Si-I, niobium interstitial, charge +2, spin 3/2, about Td symmetry, nucleus: Nb with 10 Si at 2.49 to 2.79 Å, part of the defect and with the most spin
functional: r²SCAN on HSE06 geometries
remark: transition-metal guests' couplings missed their lab check; sensitive to the k-mesh; much of the isotropic part may be the PAW potential's error; the PAW potential put a test molecule's isotropic part far off; the orbital term is left out, and may be large; in a test radical the isotropic part was over 25% off the all-electron value
isotropic hyperfine parameter a(⁹³Nb): -61.3 MHz